Simulation summary

## IrHfBa₂O₆ (Fm3̄m)
r2SCAN results
max. atomic moment: 0.45 μ_B
Js: 0.09 T
magnitude of the spin polarization at the Fermi level: 100 %
energetic preference for ferromagnetism over the lowest-lying alternative ordering: 28 meV per magnetic atom

## Hf₃O₄ (Cmc2₁)
r2SCAN results
remark: the magnetic order is undecided
max. atomic moment: 0.15 μ_B
Js: 0.03 T
magnitude of the spin polarization at the Fermi level: 13 %

## VZrTe₄ (Pc)
r²SCAN+rVV10 results
remark: the magnetic order is undecided
max. atomic moment: 2.54 μ_B
Js: 0.20 T
magnitude of the spin polarization at the Fermi level: 5 %
energetic preference for ferromagnetism over the lowest-lying alternative ordering: 0.0 meV per magnetic atom

## GaCo₆Ti (Fm3̄m)
PBEsol results
max. atomic moment: 1.18 μ_B
Js: 0.84 T
magnitude of the spin polarization at the Fermi level: 80 %
energetic preference for ferromagnetism over the lowest-lying alternative ordering: 24 meV per magnetic atom

## VSi₃C₃H₂S₂ (P3m1)
r2SCAN results
remark: the magnetic order is undecided
max. atomic moment: 0.71 μ_B
Js: 0.06 T
magnitude of the spin polarization at the Fermi level: 12 %
energetic preference for ferromagnetism over the lowest-lying alternative ordering: 0.0 meV per magnetic atom

## orthorhombic LaTiO3 (Pnma)
HSE06 results
max. atomic moment: 0.64 μ_B
Js: 0.00 T
energetic preference for ferromagnetism over the lowest-lying alternative ordering: -10 meV per magnetic atom
lab value: ordered moment 0.45 μB (orthorhombic distorted perovskite, for Ti); LaTiO3 (phase not stated): saturation moment per atom 0.0014 μB (polycrystal, 4.2 K, weak ferromagnet, approximate value)

## Ba₃Sb₂P₄ (P4/mmm)
r2SCAN results
max. atomic moment: 0.20 μ_B
Js: 0.00 T
magnitude of the spin polarization at the Fermi level: 0.00 %
energetic preference for ferromagnetism over the lowest-lying alternative ordering: -30 meV per magnetic atom

## GaZnCo₄MoTa (P4/mmm)
r2SCAN results
max. atomic moment: 1.14 μ_B
Js: 0.46 T
magnitude of the spin polarization at the Fermi level: 99 %
energetic preference for ferromagnetism over the lowest-lying alternative ordering: 99.6 meV per magnetic atom